DFT results

| Compound | Case | Theory | Remark | Removal energy (at the easiest site found, with any ligands taken from the surface) [eV] |
|---|---|---|---|---|
| Si0.5Ge0.5(100)-(2×1), one H per dimer atom, with 4.9 HCl nm⁻² adsorbed | removal of one surface atom as GeH3(g), 1.23 nm² supercell | RPBE//r2SCAN+rVV10 | not checked against measurements; a rebuilt layer, which a real surface needn't reach; an upper bound; one random arrangement of the alloy | 1.95 |
| GaN(0001) with 75% of the surface Ga atoms terminated by NH2 and 25% by NH3, after adsorption of 5.7 HF/nm² | removal of one surface atom as NH3(g), 1.05 nm² supercell | RPBE//r2SCAN+rVV10 | not checked against measurements; an upper bound; the polar slab has an unscreened field | 0.08 |
| initially bare amorphous Al2O3, after adsorbing 9.9 HBr per nm² | removal of one surface atom as H2O(g), 1.11 nm² cell | HSE06//r2SCAN+rVV10 | not checked against measurements; a rebuilt layer, which a real surface needn't reach; an upper bound; one patch of a glass that a learned potential made | 1.71 |
| H-capped 4H-SiC(000-1) with 6.1 H per nm² swapped for Br (one H on every top C before exchange) | removal of one surface atom as SiBr4(g), 0.98 nm² supercell | rev-vdW-DF2//r2SCAN+rVV10 | not checked against measurements; an upper bound; on the hexagonally stacked one of this polytype's two terraces | 3.94 |